## Al3Rh2Ru [#164]
SCAN results
remark: doubtful: it includes the strain energy of another functional's geometry
mixing energy relative to RuAl and RhAl in the Pm-3m structure: -67.38 meV atom⁻¹